Q: What does PET-OMat-S+D3(BJ) (machine-learned potential) give for ordered P2Se0.5S2.5 (P1)?
A: The G_VRH is 13.35 GPa, the E_VRH is 32.02 GPa, the ω_max(Γ) of the simulation cell is 491.1 cm^-1, the energy of mixing ΔE_mix (reference states: P2S3 and P2Se3, both in space group P21/c) is 2.040 meV/atom and the VRH Poisson's ratio is 0.199.

Q: What does vdW-DF3-opt2 give for the ordered Ga0.4Al0.6As(0 1 0) surface (Cm) (4.0 Å film) (remark: doubtful: it includes the strain energy of another functional's geometry)?
A: The surface energy per unit area is 0.69 J m-2.

Task: estimate the r²SCAN result for the Ru2Ir3Zn(1 1 0) surface (P4/mmm) (11.5 Å film).
Answer: mean NN distance 2.605 Å, z_max − z_min of the slab's atomic positions 10.03 Å and shortest nearest-neighbor distance 2.569 Å

Task: estimate the r2SCAN+SOC result for a Ga substitutional on Sn (7-fold site) in Co3Sn7 (Im-3m) (1 in 28).
Answer: DOS within ~0.4 eV of EF 0.392 states/eV per atom

Task: estimate the HISS result for a neutral Zn antisite on the Mg site (site 2 of 3) in ordered Mg0.75Zn0.25O (C2/m) (32-atom cell).
Answer: theoretical maximum bandgap in the neighbourhood of the Fermi energy 4.876 eV and theoretical energy separation between the highest filled and lowest empty states 4.876 eV

Task: estimate the BEEF-vdW result for Cd substituting for Au in AuCu (Pm-3m) (1 in 16).
Answer: DOS within ~0.4 eV of EF 0.295 states/eV per atom

Q: What does HSE give for a neutral Cu antisite on the Ni site in YNiCuSi2 (I-4m2) (25-atom cell, from the pure elements) (remark: doubtful: it includes the strain energy of another functional's geometry)?
A: The formation energy E_f is 0.55 eV.

Q: What does r²SCAN give for Ni substituting for Ag (next to 4 Ag and 8 Au) in Au2Ag3 (I4/mmm) (1 in 15)?
A: The lattice parameter a is 2.880 Å, the c is 20.58 Å, the ⟨d⟩ from the doped site to its 12 NNs is 2.835 Å and the volume change per atom is -1.502 %.

Q: What does r2SCAN+rVV10 give for an I substitutional on Se in Nb3MnSe6 (P6322) (1 in 24) (remark: doubtful: it includes the strain energy of another functional's geometry)?
A: The substitution energy E_sub is 0.67 eV.

Task: estimate the r2SCAN+rVV10 result for Mg2TeSe (P4/mmm).
Answer: E_onset (α = 10 μm⁻¹) 3.488 eV, reflectivity at 589 nm 22.87 %, index of refraction n for 589 nm light 2.833, extinction coefficient at 589 nm 0.012, index of refraction n for 193 nm light 2.364 and extinction coefficient at 193 nm 2.405

Q: What does HSE give for Nb5Si3 (P63/mcm)?
A: The DOS within ~0.4 eV of EF is 0.503 states/eV per atom.

Task: estimate the v2-sregTM result for the CaMg2Ir(0 1 0) surface (Cmcm) (10.2 Å film).
Answer: theoretical bandgap energy 0.00 eV